Computed values

We ran HSE06 on manganese at an interstitial site (Mn_i) in Ge-I (at the measured lattice, charge +1, spin 2, about C3v symmetry, nucleus: Ge with 4 Ge at 2.45 to 2.51 Å and 1 Mn at 2.86 Å, 2.86 Å from the atom with the most spin, mean of 3 alike) (remark: the isotropic part lacks core polarization) and found that its ⁷³Ge isotropic HF parameter a is -3.06 MHz and its uniaxial part (A∥ − A_iso)/2 of the Ge-73 hyperfine tensor is -0.58 MHz.